Simulation summary

Q: What does a collision-limit estimate on PBE0-D3(BJ) give for the gas-phase reaction Mn(Me-amd)2 → Mn(Me-amd) + Me-amd (Me-amd: N,N'-dimethylacetamidinato) (remark: not checked against measurements)?
A: The log10 of an upper bound on the high-pressure rate constant in s⁻¹ at 200 °C is -20.0, the log10 of an upper bound on the high-pressure rate constant in s⁻¹ at 300 °C is -13.0 and the log10 of an upper bound on the high-pressure rate constant in s⁻¹ at 400 °C is -8.0.

Q: What does a collision-limit estimate on CCSD(T)//PBE0-D3(BJ) give for the gas-phase reaction Ti(NHtBu)(OMe)3 → Ti(OMe)3 + NHtBu (remark: not checked against measurements)?
A: The log10 of an upper bound on the high-pressure rate constant in s⁻¹ at 200 °C is -15.9, the log10 of an upper bound on the high-pressure rate constant in s⁻¹ at 300 °C is -9.5 and the log10 of an upper bound on the high-pressure rate constant in s⁻¹ at 400 °C is -5.0.

Q: What does a collision-limit estimate on PBE0-D3(BJ) give for the gas-phase reaction Ru(C2Me2)(CO)4 → Ru(CO)4 + butyne (C2Me2: 2-butyne, butyne: 2-butyne) (remark: not checked against measurements)?
A: The log10 of an upper bound on the high-pressure rate constant in s⁻¹ at 200 °C is 7.1 and the log10 of an upper bound on the high-pressure rate constant in s⁻¹ at 300 °C is 9.2.

Task: estimate the result of a collision-limit estimate on CCSD(T)//PBE0-D3(BJ) for the gas-phase reaction Mo(CO)5(PH3) → Mo(CO)5 + PH3 (remark: not checked against measurements).
Answer: log10 of an upper bound on the high-pressure rate constant in s⁻¹ at 200 °C 1.6, log10 of an upper bound on the high-pressure rate constant in s⁻¹ at 300 °C 4.4 and log10 of an upper bound on the high-pressure rate constant in s⁻¹ at 400 °C 6.3

Q: What does a collision-limit estimate on r²SCAN-D4//PBE0-D3(BJ) give for the gas-phase reaction Hf(vinyl)(OMe)3 → Hf(OMe)3 + vinyl (remark: not checked against measurements)?
A: The log10 of an upper bound on the high-pressure rate constant in s⁻¹ at 200 °C is -17.0, the log10 of an upper bound on the high-pressure rate constant in s⁻¹ at 300 °C is -10.6 and the log10 of an upper bound on the high-pressure rate constant in s⁻¹ at 400 °C is -6.1.

Q: What does a collision-limit estimate on ωB97M(2)//PBE0-D3(BJ) give for the gas-phase reaction MoCl5(AsH3) → MoCl5 + AsH3 (remark: not checked against measurements)?
A: The log10 of an upper bound on the high-pressure rate constant in s⁻¹ at 200 °C is 11.7 and the log10 of an upper bound on the high-pressure rate constant in s⁻¹ at 300 °C is 12.7.

Task: estimate the result of a collision-limit estimate on CCSD(T)//PBE0-D3(BJ) for the gas-phase reaction LaCp2(SiMe3) → LaCp2 + SiMe3 (remark: not checked against measurements; a large T1 diagnostic).
Answer: log10 of an upper bound on the high-pressure rate constant in s⁻¹ at 200 °C -6.6, log10 of an upper bound on the high-pressure rate constant in s⁻¹ at 300 °C -2.0 and log10 of an upper bound on the high-pressure rate constant in s⁻¹ at 400 °C 1.3

Task: estimate the result of a collision-limit estimate on ωB97M(2)//PBE0-D3(BJ) for the gas-phase reaction TaCl5(AsH3) → TaCl5 + AsH3 (remark: not checked against measurements).
Answer: log10 of an upper bound on the high-pressure rate constant in s⁻¹ at 200 °C 11.6 and log10 of an upper bound on the high-pressure rate constant in s⁻¹ at 300 °C 12.6

Q: What does a collision-limit estimate on r²SCAN-D4//PBE0-D3(BJ) give for the gas-phase reaction AlH2(CF3) → AlH(CF3) + H (remark: not checked against measurements)?
A: The log10 of an upper bound on the high-pressure rate constant in s⁻¹ at 200 °C is -20.3.

Task: estimate the result of a collision-limit estimate on r²SCAN-D4//PBE0-D3(BJ) for the gas-phase reaction Bi(CF3)3 → Bi(CF3)2 + CF3 (remark: not checked against measurements).
Answer: log10 of an upper bound on the high-pressure rate constant in s⁻¹ at 200 °C -0.4

Q: What does a collision-limit estimate on CCSD(T)//PBE0-D3(BJ) give for the gas-phase reaction Hf(OH)(OMe)3 → Hf(OMe)3 + OH (remark: not checked against measurements)?
A: The log10 of an upper bound on the high-pressure rate constant in s⁻¹ at 200 °C is -42.1, the log10 of an upper bound on the high-pressure rate constant in s⁻¹ at 300 °C is -31.6 and the log10 of an upper bound on the high-pressure rate constant in s⁻¹ at 400 °C is -24.3.

Task: estimate the result of a collision-limit estimate on PBE0-D3(BJ) for the gas-phase reaction CuCp(NH3) → CuCp + NH3 (remark: not checked against measurements).
Answer: log10 of an upper bound on the high-pressure rate constant in s⁻¹ at 200 °C 0.7, log10 of an upper bound on the high-pressure rate constant in s⁻¹ at 300 °C 3.5 and log10 of an upper bound on the high-pressure rate constant in s⁻¹ at 400 °C 5.5